Computed values

crystal & symmetry & case & experimental value & method & remark & result \\
\hline
Sr$_2$Ni$_3$ & Immm, orthorhombic & - & - & r²SCAN & - & lattice constant a 4.202 Å; lattice constant b 5.209 Å; lattice constant c 9.280 Å; density 5.744 g/cm³; mean distance to the nearest neighbour 2.664 Å; shortest distance between two atoms 2.367 Å \\
chalcopyrite CuBSe$_2$ & - & - & - & r²SCAN & - & lattice constant a 5.292 Å; lattice constant c 9.666 Å \\
hexagonal close-packed barium(10$\bar{1}$0) surface & - & 3.8 Å film & - & HSE & - & density of states within about 0.2 eV of the Fermi level 2.111 states/eV per atom \\
ZrAu$_2$ & - & slab model of the (110) surface, about 10 Å thick, with Cd for the outermost Au & - & GGA-PBEsol & - & work function 4.19 eV \\
Mn$_5$Ge & - & slab model of the (100) surface, about 7 Å thick, with Cu for the outermost Mn & - & GGA-PBEsol & doubtful & calculated band gap 0.00 eV \\
VRuNiGa & I$\bar{4}$m2, tetragonal & iron replacing nickel, 1 in 8 & - & r²SCAN & - & substitution energy 0.40 eV \\
PdNiGe & P4/nmm, tetragonal & neutral interstitial nitrogen atom, 24-atom cell & - & optB88-vdW & - & density of states within about 0.4 eV of the Fermi level 0.422 states/eV per atom \\
ScPdGa(11$\bar{2}$0) surface & P$\bar{6}$m2, hexagonal & 10.9 Å film & - & GGA-PBEsol & - & density of states within about 0.2 eV of the Fermi level 0.743 states/eV per atom \\
Fe$_2$CoNi$_3$(1 0 0) surface & Cmmm, orthorhombic & 5.2 Å film & - & HSE & - & calculated band gap 0.00 eV \\
ordered CdSe$_{0.5}$Te$_{0.5}$ & Cm, monoclinic & - & - & MACE-MPA-0 (machine-learned potential) & - & volume 33.5 Å³/atom \\
ordered Mg$_{0.5}$Cd$_{0.5}$Te & C2/m, monoclinic & neutral tellurium-site vacancy (next to 4 Cd and 2 Mg), 48-atom cell & - & r²SCAN & - & mean outward shift of the defect site's first shell of neighbours 0.266 Å; largest shift of a host atom 0.339 Å \\
RbAgH$_2$Br$_4$ & I222, orthorhombic & - & - & TPSS & doubtful: it includes the strain energy of another functional's geometry & energy of formation -0.66 eV/atom \\
Cd3S2Se & P63mc & (10-10) surface, 3.6 Å film & - & HLE16 & - & calculated smallest direct gap 2.844 eV \\
ordered Hg$_{0.25}$Zn$_{0.75}$S(11$\bar{2}$0) surface & P3m1, trigonal & 9.6 Å film & - & EV93 & - & electron affinity 3.51 eV \\
Ca1 N1 O2 Ta1 & I4/mcm & substitutional Mo on the Ta site, site fraction 1/8 & - & r²SCAN & - & lattice constant a 5.469 Å; lattice constant c 8.120 Å; mean distance from the doped site to its 6 nearest neighbours 2.014 Å; change in volume per atom 0.029 % \\
LiFeSi$_2$O$_6$ pyroxene & C2/c, monoclinic & - & - & HSE & not the ground state & shortest distance between two atoms 1.604 Å \\
Mg$_2$PtPd$_3$ & Cmmm, orthorhombic & neutral palladium-site vacancy (next to 4 Mg, 4 Pd and 4 Pt), 36-atom cell & - & r²SCAN & - & mean outward shift of the defect site's first shell of neighbours -0.053 Å; largest shift of a host atom 0.182 Å \\
hexagonal potassium bismuthide & P6$_3$/mmc, hexagonal & - & - & HSE & - & calculated widest gap near the Fermi level 0.480 eV; calculated gap between filled and empty levels 0.480 eV \\
titanium monosilicide (TiSi) & - & slab model of the (010) surface, about 8 Å thick, with Ta for the outermost Ti & - & DFT-LDA & - & calculated band gap 0.00 eV \\
YAlCO & R$\bar{3}$m, rhombohedral & - & - & N12 & doubtful & mean electronic relative permittivity 9.304; long-wavelength refractive index (mean over directions) 3.050 \\
ZrNi$_8$ & I4/mmm, tetragonal & - & - & SevenNet-0 (machine-learned potential) & - & bulk modulus 176 GPa \\
In$_3$Ga$_2$Sn$_2$ & C2/m, monoclinic & - & - & GGA-PBEsol & - & volume 23.7 Å³/atom \\
1T-palladium diselenide & P$\bar{3}$m1, trigonal & - & PdSe2 (distorted pyrite-type orthorhombic, Pbca): density 6.77 g/cm³ & r2SCAN+D3(BJ) & - & lattice constant a 3.748 Å; lattice constant c 4.868 Å; density 7.411 g/cm³; mean distance to the nearest neighbour 2.521 Å; mean distance from Se to its 3 nearest neighbours 2.521 Å \\
Sr$_2$TeSeV$_4$O$_{16}$ & C2/m, monoclinic & - & - & GGA-PBEsol & - & volume 15.0 Å³/atom \\
Ru$_3$Ir$_2$Co & P$\bar{3}$m1, trigonal & platinum replacing iridium, 25% Pt & - & r²SCAN & - & density of states within about 0.4 eV of the Fermi level 1.032 states/eV per atom; spin polarisation near the Fermi level -5.57 %; net spin moment of the cell 5.343 μB; largest spin moment on one atom 2.001 μB \\
TiTa3Nb2C3 & P3m1 & - & - & r²SCAN & - & density of states within about 0.4 eV of the Fermi level 0.456 states/eV per atom \\
Nb$_3$B$_4$ & C2/m, monoclinic & fluorine replacing boron (9-fold site), 1 in 20 & - & r²SCAN & - & substitution energy 0.68 eV \\
MgIn2P2 & P63/mmc & (10-10) surface, 13.6 Å film & - & MACE-MPA-0 (machine-learned potential) & - & surface energy 0.80 J/m2 \\
SbAsTe$_3$ & Pnma, orthorhombic & two-dimensional structure, 2 layers & - & PBEsol+D3 & - & calculated band gap 0.66 eV \\
Ba$_2$NiP & R3m, rhombohedral & - & - & HSE & - & density of states within about 0.4 eV of the Fermi level 0.471 states/eV per atom \\
Au2AgZn & P4/mmm & (110) surface, 6.3 Å film & - & WC & - & calculated band gap 0.00 eV \\
CuPS & Pnma & Se substituting for P, 1 in 8 & - & HSE & - & density of states within about 0.4 eV of the Fermi level 0.068 states/eV per atom \\